Computed values

formula, space group, theory, least pitch of two waveguides at 1310 nm [nm]
MgSb2Se2S2, C2/m, "MPB, on r2SCAN with the gap of HSE06", 1083
InGaAl5Sb6As, P1, "MPB, on r2SCAN with the gap of HSE06", 888
MgAs2Se4, C2/m, "MPB, on r2SCAN with the gap of HSE06", 884
Li3YAs2, P-3m1, "MPB, on r2SCAN with the gap of HSE06", 909